DFT results

1. RuB$_{4}$ (space group Pnnm), at 4 GPa: r2SCAN D(E) averaged from about 0.2 eV below to about 0.2 eV above E$_{F}$ 0.222 states/eV per atom
2. ZrW4Ti3Si8 (space group Pm), +1.5% uniaxial strain along [100], other dimensions held: PBE magnetic moment per atom 0.01 Bohr magnetons per atom
3. alpha-PbO2-type ZnF$_{2}$: PBE ΔE relative to the rutile structure 6.10 meV atom⁻¹
4. Cu3Au-type Ni$_{3}$Mn: r2SCAN (remark: doubtful) mean carrier speed at the Fermi energy 4.213 10⁵ m/s